Compound & Space group & Case & Theory & Span of ¹¹⁹Sn chemical isomer shifts among the tin sites [mm/s] & ¹¹⁹Sn Mössbauer quadrupole splitting ΔE_Q [mm/s] \\
\hline
Cu5Sn2Te7 & C2 & element: Sn & r2SCAN & 0.00 & 0.59 \\